{"formula": "quartz (SiO2)", "sg": "No. 154", "case": "Hf substitutional on Si, using elemental reference phases for the atomic chemical potentials", "xc": "r2SCAN with HSE06 band edges", "remark": "not converged with the cell's size; not checked against measurements", "energy of defect formation with the Fermi level at the gap centre [eV]": -0.81, "defect charge state q (E_F at midgap) [e]": 0.00}
{"formula": "monoclinic Al7 In1 N8", "sg": "No. 8", "case": "Ru substitutional on Al, at the 4b lattice site of an ordered alloy, with 4 nitrogen neighbours averaging 1.90 Å from the site, atoms exchanged with the pure elemental phases", "xc": "r2SCAN with HSE06 band edges", "remark": "not checked against measurements", "energy of defect formation with the Fermi level at the gap centre [eV]": 6.16, "defect charge state q (E_F at midgap) [e]": 1}
{"formula": "cubic CeO2", "case": "As substitutional on O, using elemental reference phases for the atomic chemical potentials", "xc": "rev-vdW-DF2 with HSE06 band edges", "remark": "an unsure finite-size correction; not checked against measurements", "energy of defect formation with the Fermi level at the gap centre [eV]": 4.97, "defect charge state q (E_F at midgap) [e]": 5}
{"formula": "tetragonal PbTiO3", "sg": "No. 99", "case": "As in an interstitial position, using elemental reference phases for the atomic chemical potentials", "xc": "r2SCAN with HSE06 band edges", "remark": "a lower state may be missing; not checked against measurements", "energy of defect formation with the Fermi level at the gap centre [eV]": 3.20, "defect charge state q (E_F at midgap) [e]": 3}
{"formula": "diamond-cubic Ge", "sg": "No. 227", "case": "Ta at a substitutional site, using elemental reference phases for the atomic chemical potentials", "xc": "r2SCAN with HSE06 band edges", "remark": "an unsure finite-size correction; not checked against measurements", "energy of defect formation with the Fermi level at the gap centre [eV]": 2.98, "defect charge state q (E_F at midgap) [e]": -1}
{"formula": "zinc-blende InAs", "case": "Re substitutional on In, using elemental reference phases for the atomic chemical potentials", "xc": "DFT-HSE06", "remark": "a hybrid suits this metal reservoir poorly; not checked against measurements", "energy of defect formation with the Fermi level at the gap centre [eV]": 2.92, "defect charge state q (E_F at midgap) [e]": 1, "formation energy E_f of the defect with charge +2 for a Fermi level at the top of the valence band [eV]": 2.64, "formation energy E_f of the defect with charge +1 for a Fermi level at the top of the valence band [eV]": 2.71, "formation energy E_f of the defect with charge 0 for a Fermi level at the top of the valence band [eV]": 3.08}
{"formula": "wurtzite CdSe", "case": "C in an interstitial position, using elemental reference phases for the atomic chemical potentials", "xc": "DFT-HSE06", "remark": "a lower state may be missing; not checked against measurements", "energy of defect formation with the Fermi level at the gap centre [eV]": 5.33, "defect charge state q (E_F at midgap) [e]": 1, "formation energy E_f of the defect with charge +3 for a Fermi level at the top of the valence band [eV]": 3.63, "formation energy E_f of the defect with charge +1 for a Fermi level at the top of the valence band [eV]": 4.54, "formation energy E_f of the defect with charge 0 for a Fermi level at the top of the valence band [eV]": 5.60}
{"formula": "tetragonal Ge1 Si3", "sg": "No. 115", "case": "Zn in an interstitial position, ordered compound, μ_i set to the pure elements", "xc": "rev-vdW-DF2 with HSE06 band edges", "remark": "a lower state may be missing; not checked against measurements", "energy of defect formation with the Fermi level at the gap centre [eV]": 2.19, "defect charge state q (E_F at midgap) [e]": 0.00}
{"formula": "GaSb-I", "case": "O in an interstitial position, using elemental reference phases for the atomic chemical potentials", "xc": "rev-vdW-DF2 with HSE06 band edges", "remark": "an unsure finite-size correction; a lower state may be missing; not checked against measurements", "energy of defect formation with the Fermi level at the gap centre [eV]": -1.23, "defect charge state q (E_F at midgap) [e]": 0.00}
{"formula": "4H-SiC", "sg": "P63mc", "case": "Al on Si's site, on the 2b site with 4 C neighbours at a mean 1.89 Å, with the pure elements as reservoirs", "xc": "DFT-HSE06", "remark": "not checked against measurements", "energy of defect formation with the Fermi level at the gap centre [eV]": 0.79, "defect charge state q (E_F at midgap) [e]": -1, "formation energy E_f of the defect with charge 0 for a Fermi level at the top of the valence band [eV]": 2.09, "formation energy E_f of the defect with charge -1 for a Fermi level at the top of the valence band [eV]": 2.36}
{"formula": "2H-MoS2", "sg": "No. 194", "case": "Cu substitutional on Mo, using elemental reference phases for the atomic chemical potentials", "xc": "rev-vdW-DF2 with HSE06 band edges", "remark": "not checked against measurements", "energy of defect formation with the Fermi level at the gap centre [eV]": 5.64, "defect charge state q (E_F at midgap) [e]": -1}
{"formula": "Dy2O3", "sg": "Ia-3", "case": "B on Dy's site, on the 8a site with 6 O neighbours at a mean 2.28 Å, with the pure elements as reservoirs", "xc": "rev-vdW-DF2 with HSE06 band edges", "remark": "the guest's 4f shell is frozen; not checked against measurements", "energy of defect formation with the Fermi level at the gap centre [eV]": 5.16, "defect charge state q (E_F at midgap) [e]": 0.00}